Crystal, Symmetry, System, Theory, Remark, net magnetic moment of the simulation cell (spin only) [μB], Maximum atom-resolved spin moment [μB]
La2MgO6Ti, "P21/c, #14", "Br atom occupying an O lattice site (site 3 of 3), 1 out of 24", PBEsol, -, 1, 0.191
AlGa5P4Sb2, "Pmm2, #25", "Ge atom occupying a P lattice site (next to 4 Ga), 1 out of 8", PBEsol, doubtful, 0.261, 0.032
C7Si5Ti2, "R3m, #160", "N atom occupying a C lattice site (site 6 of 7), doped with 14.3% nitrogen", N12, doubtful, 0.284, 0.194
Y2MnAsO8, I-4m2, "neutral O vacancy (next to 1 As), 36-atom cell", r2SCAN+rVV10, -, 6, 1.538